First-principles data

compound, space group, system, theory, remark, result
Rb2PtTe2, "Immm, #71", electron carriers, HSE06 with spin–orbit coupling, -, "Seebeck coefficient (1e+18 cm⁻³ doping, 900 K) -687 μV K⁻¹; Seebeck coefficient (1e+19 cm⁻³ doping, 900 K) -489 μV K⁻¹; Seebeck coefficient (1e+20 cm⁻³ doping, 900 K) -291 μV K⁻¹; Seebeck coefficient (1e+21 cm⁻³ doping, 900 K) -101 μV K⁻¹"
NaHgPO4, "Cmcm, #63", electron carriers, HSE06 with spin–orbit coupling, -, "Seebeck coefficient (1e+18 cm⁻³ doping, 900 K) -531 μV K⁻¹; Seebeck coefficient (1e+19 cm⁻³ doping, 900 K) -335 μV K⁻¹; Seebeck coefficient (1e+20 cm⁻³ doping, 900 K) -153 μV K⁻¹"
layered perovskite NaLaTiO4, -, p-type transport, HSE06 with spin–orbit coupling, "The holes are so heavy that they may hop rather than move in bands, which the calculation assumes", "Seebeck coefficient (1e+18 cm⁻³ doping, 900 K) 892 μV K⁻¹; Seebeck coefficient (1e+19 cm⁻³ doping, 900 K) 694 μV K⁻¹; Seebeck coefficient (1e+20 cm⁻³ doping, 900 K) 495 μV K⁻¹; Seebeck coefficient (1e+21 cm⁻³ doping, 900 K) 296 μV K⁻¹"
Rb2SrP2O7, "C2/c, #15", p-type transport, HSE06 with spin–orbit coupling, "The holes are so heavy that they may hop rather than move in bands, which the calculation assumes", "Seebeck coefficient (1e+18 cm⁻³ doping, 900 K) 824 μV K⁻¹; Seebeck coefficient (1e+19 cm⁻³ doping, 900 K) 625 μV K⁻¹; Seebeck coefficient (1e+20 cm⁻³ doping, 900 K) 427 μV K⁻¹; Seebeck coefficient (1e+21 cm⁻³ doping, 900 K) 228 μV K⁻¹"
K2AuP, Cmcm, holes, r2SCAN with spin–orbit coupling, "The undoped crystal's own electrons and holes change the coefficient by 10 μV/K or more up to 10¹⁹ per cm³ at 900 K, and the second set's often at heavier doping and lower temperature too. Those values hang on the gap, and on giving electrons and holes the same relaxation time. r2SCAN usually makes a gap too narrow. HSE06 gives these bands a gap of 1.41 eV", "Seebeck coefficient (1e+18 cm⁻³ doping, 900 K) 185 μV K⁻¹; Seebeck coefficient (1e+19 cm⁻³ doping, 900 K) 576 μV K⁻¹; Seebeck coefficient (1e+20 cm⁻³ doping, 900 K) 389 μV K⁻¹; Seebeck coefficient (1e+21 cm⁻³ doping, 900 K) 195 μV K⁻¹"
Y3ScO6, "R-3, #148", p-type transport, HSE06 with spin–orbit coupling, "The holes are so heavy that they may hop rather than move in bands, which the calculation assumes", "Seebeck coefficient (1e+18 cm⁻³ doping, 900 K) 876 μV K⁻¹; Seebeck coefficient (1e+19 cm⁻³ doping, 900 K) 678 μV K⁻¹; Seebeck coefficient (1e+20 cm⁻³ doping, 900 K) 480 μV K⁻¹; Seebeck coefficient (1e+21 cm⁻³ doping, 900 K) 282 μV K⁻¹"
MgHgCd2Se4, "I-42m, #121", p-type transport, HSE06 with spin–orbit coupling, -, "Seebeck coefficient (1e+18 cm⁻³ doping, 900 K) 688 μV K⁻¹; Seebeck coefficient (1e+19 cm⁻³ doping, 900 K) 490 μV K⁻¹; Seebeck coefficient (1e+20 cm⁻³ doping, 900 K) 297 μV K⁻¹; Seebeck coefficient (1e+21 cm⁻³ doping, 900 K) 135 μV K⁻¹"
Ag2HgSiSe2S2, Fmm2, electrons, HSE06 with spin–orbit coupling, -, "Seebeck coefficient (1e+18 cm⁻³ doping, 900 K) -420 μV K⁻¹; Seebeck coefficient (1e+19 cm⁻³ doping, 900 K) -231 μV K⁻¹; Seebeck coefficient (1e+20 cm⁻³ doping, 900 K) -101 μV K⁻¹"
SrZrGe2O7, "C2, #5", electron carriers, HSE06 with spin–orbit coupling, -, "Seebeck coefficient (1e+18 cm⁻³ doping, 900 K) -545 μV K⁻¹; Seebeck coefficient (1e+19 cm⁻³ doping, 900 K) -348 μV K⁻¹; Seebeck coefficient (1e+20 cm⁻³ doping, 900 K) -166 μV K⁻¹; Seebeck coefficient (1e+21 cm⁻³ doping, 900 K) -54 μV K⁻¹"
YS2, "C2/m, #12", p-type transport, r2SCAN with spin–orbit coupling, -, "Seebeck coefficient (1e+18 cm⁻³ doping, 900 K) 773 μV K⁻¹; Seebeck coefficient (1e+19 cm⁻³ doping, 900 K) 574 μV K⁻¹; Seebeck coefficient (1e+20 cm⁻³ doping, 900 K) 377 μV K⁻¹; Seebeck coefficient (1e+21 cm⁻³ doping, 900 K) 191 μV K⁻¹"
Sr6Mg7H26, "C2/m, #12", electron carriers, HSE06 with spin–orbit coupling, -, "Seebeck coefficient (1e+18 cm⁻³ doping, 900 K) -665 μV K⁻¹; Seebeck coefficient (1e+19 cm⁻³ doping, 900 K) -466 μV K⁻¹; Seebeck coefficient (1e+20 cm⁻³ doping, 900 K) -268 μV K⁻¹; Seebeck coefficient (1e+21 cm⁻³ doping, 900 K) -83 μV K⁻¹"
BaPd(SO4)2, "C2/m, #12", electron carriers, HSE06 with spin–orbit coupling, -, "Seebeck coefficient (1e+18 cm⁻³ doping, 900 K) -778 μV K⁻¹; Seebeck coefficient (1e+19 cm⁻³ doping, 900 K) -580 μV K⁻¹; Seebeck coefficient (1e+20 cm⁻³ doping, 900 K) -381 μV K⁻¹; Seebeck coefficient (1e+21 cm⁻³ doping, 900 K) -175 μV K⁻¹"
SrSiN2, P21/c, holes, r2SCAN with spin–orbit coupling, -, "Seebeck coefficient (1e+18 cm⁻³ doping, 900 K) 746 μV K⁻¹; Seebeck coefficient (1e+19 cm⁻³ doping, 900 K) 548 μV K⁻¹; Seebeck coefficient (1e+20 cm⁻³ doping, 900 K) 352 μV K⁻¹; Seebeck coefficient (1e+21 cm⁻³ doping, 900 K) 169 μV K⁻¹"
beta-SbO2, C2/c, holes, HSE06 with spin–orbit coupling, -, "Seebeck coefficient (1e+18 cm⁻³ doping, 900 K) 761 μV K⁻¹; Seebeck coefficient (1e+19 cm⁻³ doping, 900 K) 563 μV K⁻¹; Seebeck coefficient (1e+20 cm⁻³ doping, 900 K) 365 μV K⁻¹; Seebeck coefficient (1e+21 cm⁻³ doping, 900 K) 175 μV K⁻¹"
Sr3ZnSb2O9, "P-3m1, #164", p-type transport, HSE06 with spin–orbit coupling, -, "Seebeck coefficient (1e+18 cm⁻³ doping, 900 K) 851 μV K⁻¹; Seebeck coefficient (1e+19 cm⁻³ doping, 900 K) 652 μV K⁻¹; Seebeck coefficient (1e+20 cm⁻³ doping, 900 K) 454 μV K⁻¹; Seebeck coefficient (1e+21 cm⁻³ doping, 900 K) 257 μV K⁻¹"
BiI3, "P-31m, #162", p-type transport, HSE06 with spin–orbit coupling, -, "Seebeck coefficient (1e+18 cm⁻³ doping, 900 K) 760 μV K⁻¹; Seebeck coefficient (1e+19 cm⁻³ doping, 900 K) 562 μV K⁻¹; Seebeck coefficient (1e+20 cm⁻³ doping, 900 K) 365 μV K⁻¹; Seebeck coefficient (1e+21 cm⁻³ doping, 900 K) 178 μV K⁻¹"
BaAg2SnSe2S2, "C2, #5", p-type transport, HSE06 with spin–orbit coupling, -, "Seebeck coefficient (1e+18 cm⁻³ doping, 900 K) 531 μV K⁻¹; Seebeck coefficient (1e+19 cm⁻³ doping, 900 K) 335 μV K⁻¹; Seebeck coefficient (1e+20 cm⁻³ doping, 900 K) 155 μV K⁻¹"
BaPtF, "R-3m, #166", p-type transport, HSE06 with spin–orbit coupling, -, "Seebeck coefficient (1e+18 cm⁻³ doping, 900 K) 40 μV K⁻¹; Seebeck coefficient (1e+19 cm⁻³ doping, 900 K) 515 μV K⁻¹; Seebeck coefficient (1e+20 cm⁻³ doping, 900 K) 384 μV K⁻¹; Seebeck coefficient (1e+21 cm⁻³ doping, 900 K) 183 μV K⁻¹"
BeBr2, Ibam, holes, r2SCAN with spin–orbit coupling, -, "Seebeck coefficient (1e+18 cm⁻³ doping, 900 K) 821 μV K⁻¹; Seebeck coefficient (1e+19 cm⁻³ doping, 900 K) 623 μV K⁻¹; Seebeck coefficient (1e+20 cm⁻³ doping, 900 K) 424 μV K⁻¹; Seebeck coefficient (1e+21 cm⁻³ doping, 900 K) 226 μV K⁻¹"
IrSF, "P3m1, #156", electron carriers, r2SCAN with spin–orbit coupling, "The undoped crystal's own electrons and holes change the coefficient by 10 μV/K or more up to 10¹⁸ per cm³ at 900 K, and the second set's often at heavier doping and lower temperature too. Those values hang on the gap, and on giving electrons and holes the same relaxation time. r2SCAN usually makes a gap too narrow. HSE06 gives these bands a gap of 1.90 eV", "Seebeck coefficient (1e+18 cm⁻³ doping, 900 K) -634 μV K⁻¹; Seebeck coefficient (1e+19 cm⁻³ doping, 900 K) -617 μV K⁻¹; Seebeck coefficient (1e+20 cm⁻³ doping, 900 K) -421 μV K⁻¹; Seebeck coefficient (1e+21 cm⁻³ doping, 900 K) -223 μV K⁻¹"
Na3GaF6, P21/c, holes, HSE06 with spin–orbit coupling, "The holes are so heavy that they may hop rather than move in bands, which the calculation assumes", "Seebeck coefficient (1e+18 cm⁻³ doping, 900 K) 965 μV K⁻¹; Seebeck coefficient (1e+19 cm⁻³ doping, 900 K) 767 μV K⁻¹; Seebeck coefficient (1e+20 cm⁻³ doping, 900 K) 569 μV K⁻¹; Seebeck coefficient (1e+21 cm⁻³ doping, 900 K) 371 μV K⁻¹"
Li3PrSb2, "P-3m1, #164", electron carriers, r2SCAN with spin–orbit coupling, "The undoped crystal's own electrons and holes change the coefficient by 10 μV/K or more up to 10²⁰ per cm³ at 300 K, up to 10²⁰ at 600 K and up to 10²⁰ at 900 K, and the second set's often at heavier doping and lower temperature too. Those values hang on the overlap, and on giving electrons and holes the same relaxation time. r2SCAN can close a real gap. In the DFT code and without spin-orbit coupling, HSE06 gives these bands a gap of 0.07 eV", "Seebeck coefficient (1e+18 cm⁻³ doping, 900 K) -32 μV K⁻¹; Seebeck coefficient (1e+19 cm⁻³ doping, 900 K) -38 μV K⁻¹; Seebeck coefficient (1e+20 cm⁻³ doping, 900 K) -89 μV K⁻¹; Seebeck coefficient (1e+21 cm⁻³ doping, 900 K) -100 μV K⁻¹"
Ba2BiTaO6, "C2/m, #12", electron carriers, r2SCAN with spin–orbit coupling, -, "Seebeck coefficient (1e+18 cm⁻³ doping, 900 K) -661 μV K⁻¹; Seebeck coefficient (1e+19 cm⁻³ doping, 900 K) -464 μV K⁻¹; Seebeck coefficient (1e+20 cm⁻³ doping, 900 K) -279 μV K⁻¹; Seebeck coefficient (1e+21 cm⁻³ doping, 900 K) -127 μV K⁻¹"
TlAlF4, "I4/mcm, #140", p-type transport, r2SCAN with spin–orbit coupling, -, "Seebeck coefficient (1e+18 cm⁻³ doping, 900 K) 788 μV K⁻¹; Seebeck coefficient (1e+19 cm⁻³ doping, 900 K) 589 μV K⁻¹; Seebeck coefficient (1e+20 cm⁻³ doping, 900 K) 391 μV K⁻¹; Seebeck coefficient (1e+21 cm⁻³ doping, 900 K) 195 μV K⁻¹"